First-principles data

We ran r2SCAN+U on manganese iron oxide (MnFeO$_3$) in Ibca, no. 73 (remark: without scattering by spins) and found that its BTE-calculated LTC along the a axis at 300 K using r2SCAN+U is 8.99 W/m-K, its κ$_{lat}$,b (300 K, BTE, r²SCAN+U) is 7.94 W/m-K, its r²SCAN+U Boltzmann transport lattice thermal conductivity κ$_{lat}$ along [001] at 300 K is 8.70 W/m-K, its lattice thermal conductivity along the most conductive direction at 300 K (BTE, r2SCAN+U) is 8.99 W/m-K and its directionally averaged isotopically pure lattice thermal conductivity κ$_{lat}$ at 300 K from the Boltzmann transport equation with r²SCAN+U is 8.55 W/m-K.
When magnesium platinum aluminum germanide (Mg$_3$PtAl$_3$Ge$_2$) in P-62m, no. 189 is calculated with GGA-PBEsol, the B$_0$ is 86 GPa.
We ran r2SCAN0 on spinel ZnIn$_2$O$_4$ (remark: without LO-TO splitting) and found that its highest phonon wavenumber at q = 0 (without LO–TO splitting) is 631 cm^-1.
When Cu$_2$CdSnSeS$_3$ in Cm, no. 8 is calculated with r²SCAN, the B$_0$ is 69 GPa.
When ordered MgSn$_{0.5}$Ge$_{0.5}$N$_2$ in Pmn2$_1$, no. 31 is calculated with r²SCAN, the largest eigenvalue of κ$_{lat}$ (r2SCAN, phonon BTE, T = 300 K) is 58.89 W/m-K.
We ran DD-r2SCANH with spin-orbit coupling on SrMg2As2 in P-3m1 and found that its calculated E$_g$ is 2.24 eV.
When CaY$_2$Ge$_4$O$_{12}$(310) surface in P4/nbm, no. 125 is calculated with r2SCAN+rVV10 (remark: perhaps lowered by a distortion), the surface energy γ is 1.29 J/m^2.
We ran r²SCAN on hexagonal Pd$_2$Si and found that its signed spin polarisation of the current (majority +, minority −) is 0.00 %, its minimum plasma energy ħω_p over all directions is 4.19 eV, its largest principal plasma frequency is 4.94 eV, its ρλ figure of merit is 18.9 10⁻¹⁶ Ω m², its (ρλ)_min (best transport axis) is 14.7 10⁻¹⁶ Ω m² and its ρλ along the worst axis is 22.0 10⁻¹⁶ Ω m².